Crystal, System, Functional, Remark, Result
"Si(100)-(2×1), with one H on each dimer atom", "band of the bend of SiH bonded to three Si (mixed with the symmetric Si-C stretch of CH3 bonded to Si; 3 modes per cell) at the reacting site after the step Si-H* + SiMe3Cl → Si-SiMe3* + HCl, 1.2 nm² cell", r2SCAN+rVV10, the product may have lower forms, harmonic wavenumber (intensity-weighted mean) 612 cm-1; harmonic wavenumber with D in place of H 467 cm-1
amorphous SiO2 with 4.1 OH per nm², "band of the O-H stretch of OH bonded to Si (2 modes per cell) at the reacting site before the step O-H* + SiCl4 → O-SiCl3* + HCl, 1.5 nm² cell", r2SCAN+rVV10, "such values missed their lab check in r2SCAN+rVV10; one small patch, and a learned potential made the glass", harmonic wavenumber (intensity-weighted mean) 3842 cm-1; anharmonic wavenumber (Morse estimate) 3657 cm-1; harmonic wavenumber with D in place of H 2798 cm-1